With r2SCAN with semicore states, we obtain for a Zn atom (bonded to 5 O at 2.01 to 2.44 Å) in amorphous In-Ga-Zn-O (In:Ga:Zn = 10:1:1) (quenched structure 6, no defects) (remark: such values missed their lab check; a learned potential made the glass) a ⁶⁷Zn NMR quadrupolar coupling parameter C_Q of -16.2 MHz.
Calculations on the dissociation of adsorbed SiBrCH₃ into adsorbed CH₃ and SiBr on Si-terminated ZrSi₂(021) (lattice parameters c < a < b) with rev-vdW-DF2 (remark: not checked against measurements) yield a ΔE_r (each adsorbed species calculated separately) of -0.56 eV.
With HSE06-D3(BJ)//r2SCAN+rVV10, we obtain for the reaction O-Sn(tBu)(NMe2)2* + NH3 → O-Sn(tBu)(NH2)(NMe2)* + HNMe2 (co-reactant's ligand exchange; following O-H* + Sn(tBu)(NMe2)3 → O-Sn(tBu)(NMe2)2* + HNMe2; the grafted Sn is bonded to one O of the surface) on α-cristobalite SiO₂(101) at a hydroxyl coverage of 4.9 nm⁻² (one OH per silanol Si) (simulation cell of area 1.63 nm²) a calculated E_LUMO − E_HOMO of the thin slab before the step (surface states counted) of 4.94 eV, an energy of the slab's highest occupied state with respect to vacuum prior to reaction of -6.05 eV, a lowest unoccupied eigenvalue of the slab prior to the step (E_vac = 0) of -1.11 eV, a calculated thin-slab band gap including surface states at the transition state of 4.64 eV, a calculated E_LUMO − E_HOMO of the thin slab after the step (surface states counted, any volatile product removed) of 5.10 eV and a slab HOMO energy vs. vacuum after reaction (any gas-phase product removed) of -6.42 eV.
With binary-encounter-Bethe (BEB) theory on G0W0 levels//ωB97X-D3(BJ), we obtain for gaseous ZnHPh (name: hydrido(phenyl)zinc) (remark: not checked against measurements) a total ionization cross section at an incident electron energy of 70 eV of 17.4 Å², a total ionization cross section at an incident electron energy of 100 eV of 17.0 Å², a total ionization cross section at an incident electron energy of 200 eV of 13.8 Å², a total ionization cross section at an incident electron energy of 500 eV of 8.47 Å² and a total ionization cross section at an incident electron energy of 1000 eV of 5.28 Å².
With r2SCAN molecular dynamics, we obtain for a recoiling Si atom in SiC [P63mc] (4H polytype, on one of the polytype's inequivalent sites, bonded to 4 C, 192-atom cell at 0 K, kicked about 3° off [0001], 3° from pointing at a bonded neighbour, on a line that passes 0.1 Å from the C atom 1.9 Å ahead) a maximum kinetic energy of any atom other than the PKA at a recoil energy of 74 eV of 50.0 eV.
Calculations on the reaction Nb-O + H2S → Nb-SH + H-O of one molecule with one Nb-O bond in vitreous Nb₂O₅ (for cleavage of one 2.01 Å bond selected for a low transition-state energy, where the attacked Nb has 5 O neighbors and the departing O has 2 Nb neighbors, with an Nb–O–Nb angle of 151°) with transition-state theory on r2SCAN+rVV10 (remark: not checked against measurements; a learned potential made the glass; other bonds change too; the attacked bond doesn't fully break; no tunnelling or back reaction) yield a log10 of the frequency factor in s⁻¹ at 25 °C, zero-point term included of 14.1, a log10 of the frequency factor in s⁻¹ at 400 °C, zero-point term included of 13.4 and a log10 of the frequency factor in s⁻¹ at 900 °C, zero-point term included of 13.2.
Calculations on the C–C complex (CN–CN) in cubic boron nitride [F4̄3m] (lowest-energy structure taken separately for each charge) with HSE06 hybrid DFT (remark: not checked against measurements) yield a charge-state transition level (+/0) referenced to the VBM of 0.06 eV, a dε(+1/0)/dP, referenced to the VBM of -7 meV/GPa and a d[E_C − ε(+1/0)]/dP of 10 meV/GPa.
With LAK on r2SCAN geometries, we obtain for a Zn atom (bonded to 3 O and 1 H; to 4 O without the defect; 1.75 Å from the defect) at an O vacancy holding one H (charge +1; as H on metal; the missing O was bonded to 1 Ga and 2 Zn; nearest metals Ga at 1.8 Å, Zn at 1.9 Å, Zn at 2.6 Å, Zn at 3.4 Å and Ga at 3.4 Å) in a-GaZnO (Ga:Zn = 1:2) (remark: such values missed their lab check; a learned potential made the glass) a ⁶⁷Zn NMR quadrupolar coupling parameter C_Q of -11.7 MHz.
With HSE06 hybrid DFT, we obtain for Si on Ga's site with added H near the interface of Al2O3 on GaN(0001) (0.9 Å into the GaN from interface 1, the Ga face, (0001), of GaN against Al2O3) (remark: one site in one model; shallow levels aren't counted; the passivant doesn't stay bonded at the defect) an equilibrium charge state with E_F = E_VBM of GaN of 2 e and a favored charge state under n-type-limit conditions, E_F = E_C of GaN of 0.00 e.
With PBEsol on HSE06 geometries, we obtain for Al on Ge's site next to N on O's site in alpha-quartz GeO2 [P3121] (charge 0, spin 1, about C1 symmetry, nucleus: O with 2 Ge at 1.74 Å, 3.05 Å from the atom with the most spin) a ¹⁷O A_iso of -3.50 MHz, a ¹⁷O dipolar hyperfine coupling T (A∥ = a_iso + 2T) of -1.37 MHz, an eQV_zz/h at the ¹⁷O nucleus of -7.30 MHz and a N↑ − N↓ in the atom's Voronoi cell of 0.016 electrons.
Calculations on the O atom (of those within 4 Å) whose 1s level changes most at an O vacancy (charge 0) in amorphous InGaZnO4 (cooled at 270 K/ps) with LAK with a full core hole on r2SCAN geometries (remark: such values missed their lab check; a learned potential made the glass; some sites may ionize in a larger cell; some sites aren't minima in HSE06; some sites include a lasting rearrangement of the glass) yield an O K-edge onset (σ = 0.25 Mb, 1 eV broadening, calibrated to expt. ZnO peak, avg. of 32 sites) of 531.59 eV, an O K-edge onset (σ = 0.25 Mb, 1 eV broadening, calibrated to expt. ZnO peak, min. of 32 sites) of 530.49 eV, an O K-edge onset (σ = 0.25 Mb, 1 eV broadening, calibrated to expt. ZnO peak, max. of 32 sites) of 532.67 eV, a spread (1 s.d.) of the X-ray absorption onset at the oxygen K edge among 32 sites of 0.55 eV, an average O K-edge XAS onset for the 3 atoms with 2 Ga and 1 Zn nearest neighbors (σ_abs = 0.25 Mb, 1 eV broadening, calibrated against the measured peak of ZnO) of 532.29 eV and an arithmetic mean of the oxygen K-edge onsets of the 3 sites with bonds to 2 indium, 1 gallium and 1 zinc atoms (defined at 0.25 Mb, 1 eV spectral broadening, energy axis calibrated with the measured ZnO peak) of 531.48 eV.
With BEEF-vdW on rev-vdW-DF2 geometries, we obtain for an ordered monolayer of the thiol C7H8S (R-SH → RS* + H*, R = benzyl, H* on a surface anion) on bare GaN(10-10) (4.06 molecules per nm², 2 per cell) (remark: this kind of calculation missed its lab check; such changes were mostly too negative) a WF shift vs. uncoated substrate (flat-band vacuum-level step) of -0.77 eV.
With r2SCAN ΔSCF on r2SCAN+rVV10 geometries, we obtain for a surface N atom (bonded to 4 Ta, and to Hf of the adsorbate; 0.2 Å above the adsorbate-free surface's top heavy atom) beside intact adsorbed Hf(NMe2)4 on bare cubic TaN(100), distorted (coverage 0.65 per nm²) (remark: its lab check passed, but had no case like this; the thin slab distorts; the surface is metastable, as it has a lower form; the slab is probably too thin, so it may be 0.4 eV off) a binding energy of the N 1s photoemission line (zero at the Fermi level, calibrated using one measured line) of 397.75 eV, a XPS chemical shift of N 1s from the substrate component of -0.67 eV, an initial-state N 1s chemical shift referenced to the substrate signal of -0.78 eV and a final-state contribution to the N 1s core-level shift relative to the substrate peak of 0.11 eV.
Calculations on Mn on Hf's site in HfSiO4 [I41/amd] (charge +2, spin 5/2, about Cs symmetry, nucleus: O with 1 Si at 1.66 Å, 1 Mn at 1.85 Å and 1 Hf at 2.21 Å, 1.85 Å from the atom with the most spin) with DD-PBE0 on HSE06 geometries yield a ¹⁷O A_iso of 1.13 MHz, a ¹⁷O dipolar hyperfine coupling T (A∥ = a_iso + 2T) of 3.90 MHz and a N↑ − N↓ in the atom's Voronoi cell of -0.059 electrons.
Calculations on the gas-phase ligand exchange Ir(acac)(cod) + SiH(CH3)3 → IrH(cod) + Si(CH3)3(OC(CH3)(CHC(CH3)(O))) (acac: acetylacetonate, cod: 1,5-cyclooctadiene) with ωB97X-D3(BJ) yield a ΔS_r(T = 298 K, P = 1 bar) of 45.0 J/(mol K) and a zero-point energy correction to the reaction enthalpy of -4.9 kJ/mol.
Calculations on a single Mn adatom on Ag(110) with r2SCAN+rVV10 yield a d_TS(ad–Ag), shortest, lowest-barrier hop of 2.58 Å, a h_TS of the easiest hop (zero at the clean surface's outermost atom) of 1.16 Å, a net Bader charge at the saddle point of the lowest-energy hopping path of 0.62 e and a magnitude of the Hirshfeld atomic spin population N↑ − N↓ of the adatom at the easiest hop's saddle point of 4.90 Bohr magnetons.
With r2SCAN meta-GGA, we obtain for a Ga atom (bonded to 4 O; to 5 O without the defect; 2.78 Å from the defect) at interstitial H (charge -1; as a hydroxyl; nearest metals Ga at 2.4 Å, Ga at 2.4 Å, Ga at 2.5 Å, In at 2.6 Å and Ga at 2.8 Å) in amorphous In-Ga-Zn-O (In:Ga:Zn = 1:4:1) (remark: not checked against measurements; a learned potential made the glass; metals trap two of the electrons, and in HSE06 such forms are almost never as stable as charge +1; includes a lasting rearrangement of the glass; without the cell's charged background, about 0.2 eV higher per unit of positive charge; with the core hole its sign may differ) an initial-state contribution to the Ga 1s binding energy shift from the average over Ga atoms in the defect-free film of 0.18 eV and a ΔE_B(Ga 1s, initial state) with respect to the same site in the defect-free cell of 0.28 eV.
Calculations on F diffusion along the coincidence interface of Rh(111) with two sheets of graphene (matched at 13:16 surface cells, rotated by 13.9°, graphene strained by -1.6% and -1.6%) with rev-vdW-DF2 (remark: the same calculation in r2SCAN missed its lab check; an idealized interface) yield an activation energy for migration of interstitial F along [1̄01] of 0.35 eV and an activation energy for migration of interstitial F along [12̄1] of 0.35 eV.
With RPBE on r2SCAN geometries, we obtain for Bi migration by the vacancy mechanism in TiAl3 [I4/mmm] (on Al's site, paired with a vacancy of Al) (remark: the same calculation in r2SCAN missed its lab check; an upper bound) an E_a for diffusion at constant c_v of 0.48 eV.
With r2SCAN+rVV10, we obtain for the reaction Si-H + CH3OH → Si-OCH3 + H2 of one molecule with one Si-H bond in hydrogenated amorphous silicon-carbon alloy (a-SiC:H) with 42 at.% H (model composition Si₄₀C₄₄H₆₀) (at one 1.5 Å bond picked for a low transition state and for a low product, with the attacked Si bonded to 1 H and 3 C, and the leaving H to 1 Si) (remark: the glass is a bond-switching model) a ΔE_ZPE (free gas + empty glass → pre-reactive complex) of 0.07 eV, a ZPE(TS) − ZPE(free gas) − ZPE(empty glass) of -0.07 eV and a ZPVE correction to the reaction energy (free molecule and guest-free glass as reactants, by-product released to the gas phase) of -0.18 eV.
With PBEsol on rescaled r2SCAN geometries, we obtain for P migration by the interstitial mechanism in NiSi [Pnma] (at rest P takes a site of Si and pushes that atom out) (remark: not checked against measurements; the lowest interstitial has a host atom off its site, which may take a high barrier to reach; in the undisturbed crystal it would dissolve less, bind to vacancies much more strongly and perhaps move faster; reaching this path from the most stable site may cost more) a classical energy barrier to three-dimensional migration (no ZPE) of 1.78 eV and a 3D diffusion barrier with r2SCAN zero-point correction of 1.76 eV.
Calculations on the Ga–Si complex (GaGe–SiGe) in germanium-I (at the measured lattice, charge -1, atom: Ge with 1 Ga at 2.43 Å and 3 Ge at 2.44 to 2.45 Å, 2.4 Å from the defect) with HSE06 ΔSCF on r2SCAN geometries (remark: such values missed their lab check; one k-point can split like atoms by about 0.3 eV) yield a Ge 2p core-level binding energy shift from the defect-free crystal of -0.53 eV.
Calculations on the In–N complex (InHf–NO) in monoclinic hafnium oxide [P2₁/c] (charge +3, spin 1/2, on the O site with 3 Hf at a mean 2.08 Å, about C1 symmetry, nucleus: Hf with 7 O at 2.02 to 2.24 Å and 1 N at 2.58 Å, 2.58 Å from the atom with the most spin) with PBEsol on HSE06 geometries yield a N↑ − N↓ in the atom's Voronoi cell of 0.005 electrons.
Calculations on the reaction Ni(iPr-dad)2* + O* → Ni(CH3CH(CH3)NCHCHNC(CH3)CH3)(iPr-dad)* + OH* on Ni(111) (iPr-dad: 1,4-diisopropyl-1,4-diazabutadiene) with optB88-vdW//rev-vdW-DF2 (remark: the same calculation in rev-vdW-DF2 missed its lab check) yield an E_TS − E_IS, with the reactants adsorbed separately as the initial state of 1.06 eV.